Calculated properties

We ran HISS on Co3Si (space group Pm-3m) ((111) in-plane biaxial strain of -0.75%) and found that its lowest zone-center optical phonon frequency (negative if imaginary) is 190.2 cm-1.
When Rh2Cu3 (space group R-3m) ((0001) in-plane biaxial strain of +1.5%) is calculated with r²SCAN, the lowest zone-center optical phonon frequency (negative if imaginary) is 72.00 cm-1.
We ran HSE06 on NiPt3Cu8 (space group P-3m1) and found that its lowest zone-center optical phonon frequency (negative if imaginary) is 80.05 cm-1.
When ScInN2 (space group P4/nmm) is calculated with SOGGA11, the lowest zone-center optical phonon frequency (negative if imaginary) is 121.9 cm-1.